Simulation summary

PBEsol gives ordered MgSi₀.₅Ge₀.₅O₃ [C2/m] a mean atomic volume of 8.7 Å³ per atom.
r2SCAN predicts that Li₂TlI₃ [P4̄m2] (at 3 GPa) has a lowest q = 0 optical phonon frequency ν_opt (minus sign if imaginary) of 25.85 cm^-1, a mean clamped-ion dielectric constant of 4.335, a n_∞ (orientational average) of 2.082 and an optical birefringence (extraordinary minus ordinary) of -0.080.
PBEsol gives β-cristobalite silica [I4̄2d] (-1% uniaxial strain parallel to [110]) a strain energy of 0.401 meV per atom and a uniaxial stress (tension positive) of -0.460 GPa.
PBEsol+DMFT predicts that ordered Hf₀.₅Zr₀.₅MoSi [I4mm] has a largest lasting magnetic moment of any d shell in the paramagnetic regime of 0.083 μ_B, a max. instantaneous d moment of 1.719 μ_B and a mass enhancement m*/m of 1.057.